{"formula": "MgO", "case": "Tc atom occupying a Mg lattice site, charge 0, spin 1/2, about D4h symmetry", "xc": "DD-PBE0 on HSE06 geometries", "net unpaired spin on all magnesium atoms combined [electrons]": 0.01, "net unpaired spin on all oxygen atoms combined [electrons]": 0.15, "net unpaired spin on all technetium atoms combined [electrons]": 0.84}